Computed values

- wurtzite ZnO (space group P63mc), Mo on Zn's site, charge +4: DFT (r2SCAN) (remark: rough, as a distortion around the defect is nearly unstable) stretching force constant between Mo and O (the 4 nearest O) 28.6 eV/Å²
- low-density amorphous structure of InGaZnO₄ at 5.24 grams per cubic centimetre, O atom (bonded to 1 In, 1 Ga and 1 Zn; 2.40 Å from the defect) at an O vacancy (charge 0; the missing O was bonded to 1 In, 1 Ga and 1 Zn; nearest metals Zn at 1.7 Å, In at 1.7 Å, Ga at 2.8 Å, In at 3.1 Å and Ga at 3.3 Å): LAK on r2SCAN geometries (remark: such values missed their lab check; a learned potential made the glass) quadrupole coupling C_Q of ¹⁷O 4.30 MHz